First-principles data

## near-interfacial V_O in an amorphous HfO2/SiO2 bilayer, both layers amorphous, 5.5 Å into the a-HfO2 from interface 1
HSE06 results
remark: one site in one model; shallow levels aren't counted; a lower structure may be missing
stable charge state at the VBM of amorphous HfO2: 2 e
equilibrium defect charge in the n-type limit, EF = EC of amorphous HfO2: 0.00 e

## V_O with 2 N substituting for 2 adjacent O, near the amorphous HfO2/amorphous Al2O3 interface, 0.1 Å into the a-Al2O3 from interface 1
TASK results
remark: one site in one model; shallow levels aren't counted; the defect moves or rebonds away from this site; includes a wider rearrangement of the stack; a more oxidized form may be more stable
stable charge state at the VBM of amorphous HfO2: 6 e
equilibrium defect charge in the n-type limit, EF = EC of amorphous HfO2: -2 e